DFT (r2SCAN) gives SrLaMgNbO6 (I-4) an effective mass of electrons of 1.90 m_e.

r2SCAN+U+rVV10 predicts that TiCl3 (C2/m) has a 3d-projected electron count per Ti site in the occupied bands of 2.4, a centre of gravity of the occupied Ti 3d states with respect to the top of the valence band of -2.54 eV, a 3p-projected electron count per Cl site in the occupied bands of 5.4 and a centre of gravity of the occupied Cl 3p states with respect to the top of the valence band of -3.22 eV.

DFT (r2SCAN) predicts that La2Pd4Sn3 (Cmce) has a 5s-projected electron count per Sn site in the occupied bands of 1.4, an occupied Sn 5s band centre relative to EF of -7.70 eV, a 5p-projected electron count per Sn site in the occupied bands of 2.7 and an occupied Sn 5p band centre relative to EF of -2.99 eV.

hybrid DFT (HSE06) predicts that NiMn5Cl12 (C2/m) has a largest magnitude of the magnetisation integrated over one Mn-centred atomic sphere of 4.50 Bohr magnetons and a largest magnitude of the magnetisation integrated over one Ni-centred atomic sphere of 1.70 Bohr magnetons.